Computed values

According to r2SCAN, monoclinic YNi<sub>9</sub>Si<sub>3</sub> [C2/m] has a d<sub>NN</sub>(Ni–Si) of 2.30 angstrom and a d<sub>NN</sub>(Y–Ni) of 2.81 angstrom.